{"compound": "orthorhombic As1 Ca3 O6", "space_group": "Cmc21, orthorhombic", "method": "DFT (r2SCAN)", "computed Eg (direct) [eV]": 1.40}
{"compound": "tetragonal As5 Ba8 F1", "space_group": "I-4, tetragonal", "method": "hybrid DFT (HSE06)", "computed Eg (direct) [eV]": 1.48, "computed Eg (with SOC) [eV]": 1.42}
{"compound": "rhombohedral Ba3 O9 Sc4", "space_group": "R-3, rhombohedral", "method": "hybrid DFT (HSE06)", "computed Eg (direct) [eV]": 5.33, "computed Eg (with SOC) [eV]": 5.09}
{"compound": "NH4LiSO4", "space_group": "Pna21", "method": "hybrid DFT (HSE06)", "computed Eg (direct) [eV]": 7.17, "computed Eg (with SOC) [eV]": 7.17}
{"compound": "triclinic C15H14N2O2", "space_group": "P-1, triclinic", "method": "hybrid DFT (HSE06)", "computed Eg (direct) [eV]": 4.53, "computed Eg (with SOC) [eV]": 4.43}
{"compound": "triclinic C15H13MnN2O4", "space_group": "P-1, triclinic", "method": "hybrid DFT (HSE06)", "computed Eg (direct) [eV]": 3.15, "computed Eg (with SOC) [eV]": 3.12}
{"compound": "CoO(SO4)", "space_group": "C2/c", "method": "hybrid DFT (HSE06)", "computed Eg (direct) [eV]": 0.83}
{"compound": "tetragonal Ag2 Ni1 O2 Se2 Sr2", "space_group": "I4/mmm, tetragonal", "method": "hybrid DFT (HSE06)", "computed Eg (direct) [eV]": 1.71}
{"compound": "Ba2ZrTcO6", "space_group": "Fm-3m", "method": "hybrid DFT (HSE06)", "computed Eg (direct) [eV]": 2.50}
{"compound": "monoclinic C7H2ClF3O2", "space_group": "P21/c, monoclinic", "method": "r2SCAN+rVV10", "computed Eg (direct) [eV]": 3.49}
{"compound": "triclinic Cu1 Ni2 O24 P6 Ti3", "space_group": "P1, triclinic", "method": "r2SCAN+U", "computed Eg (direct) [eV]": 2.43}
{"compound": "monoclinic Cl5 Ga1 Pu1", "space_group": "C2/c, monoclinic", "method": "r2SCAN+rVV10", "computed Eg (direct) [eV]": 0.54, "computed Eg (with SOC) [eV]": 0.33}